{"formula": "orthorhombic Ba2Na2SeSF2", "sg": "Imma, #74", "xc": "Hartree-Fock", "remark": "doubtful: it includes the strain energy of another functional's geometry", "E_mix (ref. BaNaSeF and BaNaSF, both P4/nmm) [meV atom⁻¹]": 3.001}